With RPBE//rev-vdW-DF2, we obtain for the AlI3 adsorbate on the Al termination of θ-CuAl2(001) with an existing chlorine adlayer of 8.2 atoms nm⁻² (supercell area of 1.46 nm²) (remark: a rough estimate, and no saddle) a barrier to passage of the molecule through the surface layer, measured from the gas phase of 2.11 eV.